Calculated properties

When cubic MoO4Sn (P213, no. 198) (-1.5% isotropic strain within the (001) plane) is calculated with DFT-r2SCAN, the V/N is 16.0 Å^3/atom.
We ran DFT-PBEsol on HfMnAu4 (P4/mmm) (at 8 GPa) and found that its V/N is 16.4 Å^3/atom.
When tetragonal beryllium sulphide (P42/mnm, no. 136) is calculated with DFT-r2SCAN, the V/N is 15.1 Å^3/atom.
When rhombohedral AlCTa2 (R-3m, no. 166) is calculated with DFT-r2SCAN, the V/N is 14.6 Å^3/atom.
We ran PET-MAD-S 1.6 (machine-learned potential) on TiSn3S8 (R-3m) and found that its V/N is 22.9 Å^3/atom.
When tetragonal Pd4Se (P-421c, no. 114) (uniaxial strain ε = +3.6% along [001]) is calculated with AM05, the V/N is 15.4 Å^3/atom.
When cubic CuFr2I6Mo (Fm-3m, no. 225) (pressure: 0.5 GPa) is calculated with DFT-PBEsol (remark: not the ground state), the V/N is 35.2 Å^3/atom.
When ScLiO2 (P63/mmc) is calculated with MS0, the V/N is 12.5 Å^3/atom.
We ran rVV10 on rhombohedral InS6Sb2Sc (R3m, no. 160) (+1.5% isotropic strain within the (0001) plane) and found that its V/N is 24.2 Å^3/atom.
When Pt5Se6Te4 (P3m1) is calculated with rVV10, the V/N is 23.4 Å^3/atom.
We ran r2SCAN-L on rhombohedral As2In5N2P (R3m, no. 160) and found that its V/N is 22.6 Å^3/atom.
We ran DFT-r2SCAN on Cs2Mg2Au2SeS3 (Cm) and found that its V/N is 28.1 Å^3/atom.
When tetragonal BeS2Zn (I-42d, no. 122) is calculated with DFT-r2SCAN, the V/N is 16.8 Å^3/atom.
When NaHSe (P21/m) is calculated with r2SCAN+D3(BJ), the V/N is 18.6 Å^3/atom.
We ran DFT-r2SCAN on tetragonal Li2Rb2SSe (P4mm, no. 99) and found that its V/N is 25.0 Å^3/atom.
When Rb3BiF6 (R3) is calculated with DFT (LDA), the V/N is 20.1 Å^3/atom.
We ran r2SCAN+D3(BJ) on hexagonal AuC2STi4 (P-6m2, no. 187) and found that its V/N is 13.0 Å^3/atom.
When rhombohedral H6INa (R-3m, no. 166) is calculated with vdW-DF-C09, the V/N is 18.7 Å^3/atom.
We ran DFT-PBEsol on trigonal F6InNaSn (P312, no. 149) (+0.5% isotropic strain within the (0001) plane) and found that its V/N is 18.1 Å^3/atom.
When CaFe2Si2 (I4/mmm) (+1% uniaxial strain along [100]) is calculated with DFT-PBEsol, the V/N is 14.9 Å^3/atom.
We ran MS1 on trigonal Al3NPSb (P3m1, no. 156) and found that its V/N is 19.5 Å^3/atom.
We ran PET-OMat-S+D3(BJ) (machine-learned potential) on monoclinic In2S3Sb2Se2Te (Pm, no. 6) and found that its V/N is 26.9 Å^3/atom.
When orthorhombic MgSe3TeZn3 (Amm2, no. 38) (-1.5% isotropic strain within the (001) plane) is calculated with DFT-PBEsol, the V/N is 24.4 Å^3/atom.
When trigonal Cu2Ge2LaY (P-3m1, no. 164) is calculated with r2SCAN+D3(BJ)+SOC, the V/N is 20.1 Å^3/atom.